SiO2/Si(111), O atom (bonded to 2 Si at 1.60 to 1.61 Å with an angle of 149°; 5.5 Å into the amorphous SiO2 from the interface) in a stack
functional: HSE06
remark: one small model of the interface
net charge on O from ground-state IAO population analysis: -0.93 e